Simulation summary

HgZn3S4 (P3m1) (+1.5% biaxial strain in the (0001) plane, other dimensions held) was studied in HSE06@PBE, where its computed energy band gap equals 1.69 eV. CoO₃Sb (P4mm) (biaxially strained by +1.6% in the (001) plane) was studied in LDA, where its computed energy band gap equals 0.41 eV.